Crystal; Space group; System; Theory; Result
Sr2Zn2Sb2O(0001); P63/mmc; terminated by SrO over Zn, from the bulk band edges; r2SCAN; ionization energy 2.0 eV
hexagonal Y2O2S; P-3m1; vacancy on the oxygen sublattice (VO); r2SCAN with HSE06 band edges; "number of unpaired electrons (q = +2) 0.00; number of unpaired electrons (q = +1) 1; number of unpaired electrons (q = 0) 0.00; number of unpaired electrons (q = -1) 1"
rutile SnO2; -; niobium–indium defect pair (NbSn–InSn); PBE0; "pairing energy (In_Sn^0 + Nb_Sn^+1 ⇌ (In_Sn–Nb_Sn)^+1, energy cost of separating the pair) 0.39 eV; pairing energy (In_Sn^-1 + Nb_Sn^+1 ⇌ (In_Sn–Nb_Sn)^0, energy cost of separating the pair) 0.70 eV"
tetragonal SnO; -; Cu_i migration, charge state +1; r2SCAN; "migration barrier in the (0 0 1) plane 0.66 eV; upper-bound migration barrier for 3D percolation 1.67 eV"
MgIn2N2(10-11); R-3m; terminated by In over N, from the bulk band edges; r2SCAN; electron affinity χ 3.9 eV
alpha-CuInSe2; -; substitutional nitrogen impurity at the selenium site (NSe), optimal growth conditions for forming the defect; r2SCAN with HSE06 band edges; formation energy with the Fermi level at midgap 2.73 eV
CdAlSbS; R3m; hydrogen interstitial defect (H_i), optimal growth conditions for forming the defect; r2SCAN+rVV10 with HSE06 band edges; "E_f(q = +1, E_F = E_VBM) 1.33 eV; E_f(q = -1, E_F = E_VBM) 2.49 eV"
U4Tc7Ge6; Im-3m; (110) surface, ending in half a plane of Tc over U2TcGe2; r2SCAN; work function Φ 3.6 eV
BiScS2; R-3m; (01-12) surface, ending in S over BiSc; r2SCAN; tensile surface stress τ averaged over in-plane directions -0.4 N/m
BaLu2O4(100); Pnma; terminated by half a plane of Ba over O, from the bulk band edges; HSE06; electron affinity χ -0.9 eV
SrPdIn2; Cmcm; neutral In vacancy, In-rich; r2SCAN; E_f 1.5 eV
CaGeO3; I41/a; self-trapped hole; r2SCAN; "self-trapping energy 0.90 eV; E_t − E_v 2.15 eV; strain energy of the distorted lattice 1.25 eV; hopping activation energy E_a 0.40 eV"